We ran RPBE on hcp Ru asymmetric 70° GB (10 -6 -4 1)/(8 -6 -2 -9) with interstitial H (site ranked 102 of 112 from the most stable by a learned potential, 0.99 solute atoms per nm²) (remark: not checked against measurements) and found that its segregation energy E_seg, referenced to the lowest-energy site in bulk Ru (negative means segregation is favorable) is 0.38 eV.